DFT results

Crystal  Space group  Theory  Result
RbAuBrCl$_{2}$  No. 12  HSE06  computed minimum direct band gap 1.23 eV; computed SOC-corrected band gap 1.13 eV; computed minimum vertical band gap in the presence of SOC 1.21 eV
AcSb5O12  R-3m  HSE06  computed minimum direct band gap 4.92 eV; computed SOC-corrected band gap 4.67 eV; computed minimum vertical band gap in the presence of SOC 4.90 eV
thallium fluoride (TlF)  No. 57  HSE06  computed minimum direct band gap 3.87 eV; computed SOC-corrected band gap 3.43 eV; computed minimum vertical band gap in the presence of SOC 3.73 eV
BaPt(AsO4)2  C2/m  HSE06  computed minimum direct band gap 3.52 eV; computed SOC-corrected band gap 3.44 eV; computed minimum vertical band gap in the presence of SOC 3.60 eV
K$_{2}$BaCd$_{2}$O$_{4}$  No. 12  HSE06  computed minimum direct band gap 2.77 eV; computed SOC-corrected band gap 2.75 eV
C$_{17}$H$_{11}$IN$_{6}$  No. 9  HSE06  computed minimum direct band gap 2.13 eV; computed SOC-corrected band gap 1.89 eV; computed minimum vertical band gap in the presence of SOC 1.91 eV
AcScGa$_{2}$O$_{6}$  No. 148  HSE06  computed minimum direct band gap 4.92 eV; computed SOC-corrected band gap 4.83 eV; computed minimum vertical band gap in the presence of SOC 4.84 eV
RbKSiSe$_{2}$S  No. 12  HSE06  computed minimum direct band gap 3.46 eV; computed SOC-corrected band gap 3.45 eV
Fe(OH)Br  C2/m  HSE06  computed minimum direct band gap 3.92 eV
Rb$_{4}$Au$_{2}$ICl  No. 10  HSE06  computed minimum direct band gap 3.28 eV; computed SOC-corrected band gap 3.24 eV; computed minimum vertical band gap in the presence of SOC 3.24 eV
Sr$_{2}$GaSbS$_{5}$  No. 36  HSE06  computed minimum direct band gap 2.36 eV; computed SOC-corrected band gap 2.04 eV; computed minimum vertical band gap in the presence of SOC 2.32 eV
PtSe  No. 84  HSE06  computed minimum direct band gap 1.17 eV; computed SOC-corrected band gap 0.97 eV; computed minimum vertical band gap in the presence of SOC 1.01 eV
KY(CN$_{2}$)$_{2}$  No. 60  HSE06  computed minimum direct band gap 5.15 eV; computed SOC-corrected band gap 5.11 eV
Na2CuCl4  C2/m  HSE06  computed minimum direct band gap 3.13 eV
AcPtI  P-3m1  HSE06  computed minimum direct band gap 1.17 eV; computed SOC-corrected band gap 0.90 eV; computed minimum vertical band gap in the presence of SOC 1.13 eV
C11H10N4  P-1  HSE06  computed minimum direct band gap 3.82 eV; computed SOC-corrected band gap 3.75 eV
PuBr3  C2/m  HSE06  computed minimum direct band gap 2.84 eV
Cd3(TeO3)2Cl2  C2/m  HSE06  computed minimum direct band gap 4.06 eV; computed SOC-corrected band gap 3.97 eV; computed minimum vertical band gap in the presence of SOC 4.05 eV
Ga2TeSeS  Cc, no. 9  HSE06  computed minimum direct band gap 1.40 eV; computed SOC-corrected band gap 1.31 eV; computed minimum vertical band gap in the presence of SOC 1.36 eV
GdCmV$_{2}$O$_{8}$  No. 119  r2SCAN  computed minimum direct band gap 2.58 eV
C17H18O4S  P21  HSE06  computed minimum direct band gap 4.50 eV; computed SOC-corrected band gap 4.48 eV
Ba3PtO4  I4/mmm  HSE06  computed minimum direct band gap 3.07 eV; computed SOC-corrected band gap 2.89 eV; computed minimum vertical band gap in the presence of SOC 2.89 eV
LuBi(BO$_{3}$)$_{2}$  No. 148  HSE06  computed minimum direct band gap 5.38 eV; computed SOC-corrected band gap 4.32 eV; computed minimum vertical band gap in the presence of SOC 4.45 eV
Li$_{2}$TiV$_{2}$O$_{6}$  No. 2  HSE06  computed minimum direct band gap 2.64 eV
cobalt(II) hexafluoroantimonate (CoSb$_{2}$F$_{12}$)  No. 2  r2SCAN+U+rVV10  computed minimum direct band gap 3.72 eV; computed SOC-corrected band gap 3.72 eV
GePS  No. 52  HSE06  computed minimum direct band gap 2.67 eV; computed SOC-corrected band gap 2.49 eV
BaBS$_{3}$  No. 1  HSE06  computed minimum direct band gap 2.53 eV; computed SOC-corrected band gap 2.49 eV
C$_{10}$H$_{12}$BrNO$_{2}$  No. 4  HSE06  computed minimum direct band gap 4.68 eV; computed SOC-corrected band gap 4.68 eV
RhSbF$_{6}$  No. 225  HSE06  computed minimum direct band gap 2.97 eV; computed SOC-corrected band gap 2.93 eV; computed minimum vertical band gap in the presence of SOC 2.93 eV
CaO2  I4/mmm  GW (G0W0@r2SCAN)  computed minimum direct band gap 6.57 eV; quasiparticle residue at the top of the valence band 0.78; quasiparticle weight at the conduction band minimum 0.81
Ba8Sb5I  I-4  HSE06  computed minimum direct band gap 1.50 eV; computed SOC-corrected band gap 1.32 eV; computed minimum vertical band gap in the presence of SOC 1.32 eV
PbMnH$_{2}$Cl$_{8}$  No. 12  HSE06  computed minimum direct band gap 1.80 eV; computed SOC-corrected band gap 1.77 eV